First-principles data

## Si vacancy with added 3 H near the interface of HfO2/SiO2 on Si(001), 3.0 Å below the upper SiO$_2$/Si(001) interface (interface 1), in the Si
HISS results
remark: one site in one model; a nearby site is lower; a lower state of another sort isn't counted; not checked against measurements
energy released on binding 3 free H atoms at constant charge +1: 9.78 eV
energy released on binding 3 free H atoms at constant charge 0: 9.91 eV
energy released on binding 3 free H atoms at constant charge -1: 9.38 eV
binding energy relative to 3 free H atoms (positive if bound), Fermi level at the VBM of Si: 9.78 eV
binding energy relative to 3 free H atoms (positive if bound), Fermi level at mid-gap of Si: 9.91 eV
binding energy relative to 3 free H atoms (positive if bound), Fermi level at the CBM of Si: 9.38 eV